1. O-precovered Ru(0001) (0.25 ML, hcp sites, 2×2), N atom (bonded to C and Mo) of intact adsorbed Mo(NtBu)2(NMe2)2, θ = 0.57 nm⁻²: r2SCAN+rVV10 bond length d(N-C) 1.45 Å, bond length d(N-Mo) 1.75 Å, height z (z = 0 at the top heavy atom of the adsorbate-free surface) 3.0 Å
2. amorphous Ta2O5 with 4.7 OH per nm², N atom (in C12H29N3Ta; bonded to C and Ta) of the adsorbed product of the step O-H* + Ta(NtBu)(NEt2)3 → O-Ta(NtBu)(NEt2)2* + HNEt2, coverage 0.79 per nm²: r2SCAN+rVV10 (remark: one small patch, and a learned potential made the glass; the surface is metastable, as it has a lower form; the product may have lower forms) bond length d(N-C) 1.44 Å, bond length d(N-Ta) 1.80 Å, height z (z = 0 at the top heavy atom of the adsorbate-free surface) 0.3 Å